{"formula": "Si3H8 adsorbate on Ni/Si-terminated NiSi(111) with a preadsorbed Me-amd density of 1.9 nm⁻²", "case": "1.54 nm² cell, Me-amd: N,N'-dimethylacetamidinate", "xc": "optB88-vdW//rev-vdW-DF2", "remark": "the same calculation in rev-vdW-DF2 missed its lab check on clean surfaces; the layer rearranges into a higher form than its reference, and a lower one may exist; an adsorbed state may be short-lived; it may split as it lands; the search may have missed a lower arrangement of the layer; the clean surface's cell may differ in width", "change in adsorption energy from the clean surface (positive if weaker) [eV]": -0.01}
{"formula": "amorphous oxide with a metal composition of In:Ga:Zn = 10:1:1", "case": "O atom (bonded to 4 In; 2.68 Å from the defect) at interstitial H (charge -1; as H on metal; nearest metals In at 1.7 Å, In at 2.0 Å, In at 3.1 Å, In at 3.5 Å and Ga at 3.7 Å)", "xc": "HSE06 on r2SCAN geometries", "remark": "such values missed their lab check; a learned potential made the glass; usually not the lowest form at this charge", "quadrupole coupling C_Q of ¹⁷O [MHz]": 2.04}
{"formula": "GaN with dual cation substitution by Sr (12.5%) and Hf (12.5%) in the layered-hexagonal (h-BN-type) phase, layers held planar", "case": "cell and ions relaxed to zero stress, single Ga36Sr6Hf6N48 SQS cell", "xc": "r2SCAN+rVV10", "mean Bader charge of Ga [e]": 1.64, "mean Bader charge of Hf [e]": 2.37, "mean Bader charge of Sr [e]": 1.42, "mean Bader charge of N [e]": -1.71}
{"formula": "gaseous Sn(tBu)(NMe2)3", "case": "name: (tert-butyl)tris(dimethylamido)tin", "xc": "G0W0@ωB97X-D3(BJ)//ωB97X-D3(BJ)", "remark": "not checked against measurements", "binding energy of occupied level 20 (counted from the highest, with levels of like energy grouped) [eV]": 25.3, "binding energy of occupied level 21 (counted from the highest, with levels of like energy grouped) [eV]": 27.0}
{"formula": "Al(C2H5)3 adsorbed on Al/Co-terminated CoAl(110) precovered with 4.4 CO per nm²", "case": "0.91 nm² cell", "xc": "r2SCAN+rVV10//rev-vdW-DF2", "remark": "the same calculation in rev-vdW-DF2 missed its lab check on clean surfaces; a bond is so stretched that an adsorbate may be little more than its pieces; a pose with a barely broken bond is lower; an adsorbed state may be short-lived; it may split as it lands; the slab's lower magnetic state isn't used", "adsorption energy (negative if bound) [eV]": -1.77, "change in adsorption energy from the clean surface (positive if weaker) [eV]": 0.12}
{"formula": "Mo3Al", "sg": "Pm-3n, no. 223", "case": "unsupported nanowire of diameter 0.56 nm with its axis along [100], made, 8 atoms per unit cell, composition Al2Mo6", "xc": "r²SCAN", "remark": "this method missed its lab check on elements' work functions", "work function [eV]": 4.00}
{"formula": "monoclinic HfO2(010) between platinum(111) electrodes", "case": "Pt atom (bonded to 1 H at 1.76 Å and 9 Pt at 2.73 to 2.86 Å; bonded to the added H; 2.0 Å into the electrode from the electrode's outer plane) at interstitial H (3.8 Å into the electrode from the electrode's outer plane) in a stack", "xc": "LAK ΔSCF on r2SCAN geometries", "remark": "atoms' shifts narrowly missed their lab check; one small model of the interface; a lower structure may be missing", "core-level Pt 4f binding-energy shift (relative to the same atom without the defect) [eV]": 0.13}
{"formula": "amorphous In-Ga-Zn oxide (In:Ga:Zn = 2:3:1)", "case": "Zn atom (with a share of the trapped electrons; neighbours O at 1.90, 1.96 and 2.08 Å; nearest metal Zn at 2.62 Å; 3.04 Å from the defect) at interstitial H (charge -1; as a hydroxyl; nearest metals Ga at 2.3 Å, In at 2.8 Å, In at 2.8 Å, In at 2.9 Å and Ga at 2.9 Å)", "xc": "r2SCAN ΔSCF", "remark": "not checked against measurements; a learned potential made the glass; metals trap two of the electrons, and in HSE06 such forms are almost never as stable as charge +1; includes a lasting rearrangement of the glass; without the cell's charged background, about 0.2 eV higher per unit of positive charge", "core-level Zn 2p binding-energy shift (relative to its element's mean in the defect-free film) [eV]": 0.21}
{"formula": "Pt(111) surface with a 1/4 ML (2×2) oxygen overlayer in fcc hollow sites", "case": "O atom (in CO; bonded to C) of the adsorbed product of the step Ru(dmbd)(CO)3 → Ru(dmbd)(CO)2* + CO* (dmbd = 2,3-dimethylbutadiene), at a coverage of 0.94/nm²", "xc": "PBEsol ΔSCF on r2SCAN+rVV10 geometries", "remark": "not checked against measurements; the program warned about the relaxation's electronic state; the product may have lower forms", "core-level O 1s binding-energy shift (relative to O bonded to C in gaseous Ru(dmbd)(CO)3, after adding the adsorbate-free surface's work function) [eV]": -0.53}
{"formula": "4H-SiC", "sg": "P63mc, no. 186", "case": "F–Si defect pair (F_i–Si_C), at the k site of the C sublattice, magnetization 1 μB (charge state +2) and 0 μB (charge state +1), metastable geometry in charge state +1", "xc": "HSE", "remark": "one charge is never the lowest (negative U); the carrier changes its orbital on the way; such barriers missed their lab check, and real ones can be far lower", "Marcus capture barrier (electron capture at charge +2) [eV]": 1.75, "Marcus capture barrier (hole capture at charge +1) [eV]": 0.05}
{"formula": "the aqueous cleavage of the Si-H bond of SiH2(CH3)-H (a cluster model of hydrogen-rich SiC or SiCO) by OH⁻", "case": "3 further explicit waters, etchant at 1 mol/L, associative path", "xc": "r2SCAN-D4/SMD//B3LYP-D4", "remark": "this method missed its lab check", "Gibbs energy barrier at 25 °C (largest rise from the reactants or any minimum reached first) [kJ/mol]": 61.6, "log10 of the Eyring rate per bond in s⁻¹ (25 °C, 1 mol/L of etchant)": 2.0}
{"formula": "substitutional fluorine impurity (F_O) in amorphous InGaZnO4 prepared by melt quenching at 3 K/ps", "case": "O site with d(O–Ga) = 1.85 Å and d(O–Zn) = 2.03, 2.07, 2.09 Å in the defect-free cell", "xc": "DD-PBE0", "remark": "a learned potential made the glass; not checked against measurements; one site in one model", "Fermi level, counted upwards from the conduction band minimum, at which the ion takes two electrons and parts into a neutral O vacancy and a distant ion (charge +1) [eV]": 0.53}
{"formula": "Br diffusion along the Σ11 (113)[1-10] symmetric tilt grain boundary in fcc Rh", "xc": "RPBE", "remark": "the same calculation in r2SCAN missed its lab check", "energy of the substitutional Br above the most stable state of Br there [eV]": 0.00, "energy of the pair of substitutional Br and a vacancy on Rh sites above the most stable state of Br there [eV]": 0.40, "energy of the Br interstitial or interstitialcy above the most stable state of Br there [eV]": 2.54}
{"formula": "an O vacancy near the interface of nitrided SiO2 on the polar faces of 4H-SiC", "case": "5.6 Å into the amorphous SiO2 from interface 1, the Si face, (0001), of 4H-SiC against nitrided SiO2, total charge +1, reaction: Si-H-Si → Si-Si + H on a nearby anion", "xc": "r²SCAN", "remark": "one path at one site in one model; only H's modes are counted; not checked against measurements", "zero-point correction to the forward barrier (with hydrogen) [eV]": -0.056, "zero-point correction to the forward barrier (with deuterium) [eV]": -0.040, "zero-point correction to the reverse barrier (with hydrogen) [eV]": -0.100, "zero-point correction to the reverse barrier (with deuterium) [eV]": -0.071, "zero-point correction to the reaction energy (with hydrogen) [eV]": 0.044, "zero-point correction to the reaction energy (with deuterium) [eV]": 0.031}
{"formula": "LaCl3 (bulk)", "sg": "P63/m", "case": "etch reaction LaCl3(s) + 2 PF3(g) → LaCl3(PF3)2(g)", "xc": "RPBE//r2SCAN+rVV10", "remark": "only r2SCAN+rVV10 has a lab check's verdict", "overall reaction energy per atom removed [eV]": 1.35}
{"formula": "near-interfacial V_Si center in a Si2N2O-on-Si(001) stack", "case": "5.2 Å into the Si from interface 1, at a site bonded to 4 Si", "xc": "HSE", "remark": "one site in one model", "net spin moment (charge state -1) [μB]": 1, "shortest distance across the vacancy, Si-Si (charge state -1) [Å]": 2.63, "largest Hirshfeld spin of one atom, on Si (charge state -1) [μB]": 0.22}